DFT results

Q: What does DFT-PBEsol give for the (10-10) surface of K2TiF6 (P-3m1) (9.9 Å film)?
A: The electron affinity is 2.47 eV.

As measured, bulk ZnSe0.5Te0.5 (alloy, F-43m) has a band gap of 2.12 eV.
Q: What does HSE06@PBE give for a (11-20) slab of SeTeZn2 (P3m1) (8.4 Å thin film)?
A: The calculated smallest direct gap is 2.619 eV.

Task: estimate the PET-OMat-S (machine-learned potential) result for a (100) slab of Rh2Si2Y (I4/mmm) (4.0 Å thin film).
Answer: surface energy 1.79 J/m2

Q: What does DFT-PBE give for a (100) slab of rutile tin dioxide (12.1 Å thin film)?
A: The mean distance to the nearest neighbour is 2.058 Å, the distance between the film's outermost nuclei is 11.80 Å and the shortest distance between two atoms is 2.021 Å.

Task: estimate the HSE06@PBE result for the neutral point defect Se_{S} in PdPtS2Se2 (P2_1/c) (simulation box of 24 atoms).
Answer: calculated widest gap near the Fermi level 0.977 eV and calculated gap between filled and empty levels 0.977 eV

Task: estimate the DFT-PBEsol result for a (010) slab of BrCsI5RbSi (Imm2) (4.0 Å thin film).
Answer: electron affinity 4.48 eV

Task: estimate the r²SCAN+SOC result for the point defect Sb_{Ge} (5-fold site) in Ge3IrLa (I4mm) (sublattice concentration 1/15) (remark: doubtful: it includes the strain energy of another functional's geometry).
Answer: substitution energy 0.38 eV

Experimentally, NbC (Fm-3m) has a mean surface energy of 2.35 J/m².
Q: What does DFT-PBE give for a (110) slab of niobium carbide (F-43m) (3.4 Å thin film)?
A: The surface energy is 2.05 J/m2.

Task: estimate the PET-MAD-S 1.6 (machine-learned potential) result for the neutral point defect V_{Sn} in SnTeZr (P4/nmm) (24-atom supercell, referenced to the pure elements).
Answer: defect formation energy 0.97 eV

Q: What does HSE06@PBE give for a (100) slab of AlAsGa2P2 (I-4m2) (3.9 Å thin film)?
A: The electron affinity is 3.40 eV.

Q: What does DFT-PBEsol give for the (110) surface of SrCaN (P2/m) (12.6 Å film)?
A: The surface energy is 0.59 J/m2.

Task: estimate the LAK result for TiIrO4 (Cmmm).
Answer: density of states within about 0.4 eV of the Fermi level 0.347 states/eV per atom

Q: What does DFT-r2SCAN give for the neutral point defect V_{N} in zirconium(IV) nitride (I-43d) (nitrogen-rich, 28 atoms/cell) (remark: doubtful: it includes the strain energy of another functional's geometry)?
A: The defect formation energy is 4.29 eV.

Task: estimate the HSEsol result for Ca2OSe (P4/mmm).
Answer: calculated band gap 3.14 eV

Q: What does PET-OMat-S (machine-learned potential) give for Zn substituting for Si (next to 1 Mo, 5 Si and 4 W) in W2MoSi6 (Immm) (1 in 18)?
A: The substitution energy is 1.13 eV.

Task: estimate the DFT-PBE result for the neutral point defect V_{Ge} (site 1 of 3) in Ge3Si13 (Cm) (silicon-rich, 32 atoms/cell).
Answer: defect formation energy 3.39 eV